| Compound | Case | Functional | Remark | ¹⁷O QCC (C_Q) [MHz] | Asymmetry parameter η of the electric field gradient tensor |
|---|---|---|---|---|---|
| InGaZnO4 (amorphous, quench rate = 270 K/ps) | O atom (bonded to 1 In, 1 Ga and 1 Zn; to 1 In, 2 Ga and 1 Zn without the defect; 3.01 Å from the defect) at interstitial H (charge +1; as a hydroxyl; nearest metals Zn at 2.2 Å, Ga at 2.4 Å, Zn at 2.6 Å, Zn at 2.7 Å and In at 2.7 Å) | DFT (r2SCAN) | such values missed their lab check; a learned potential made the glass | 3.40 | 0.18 |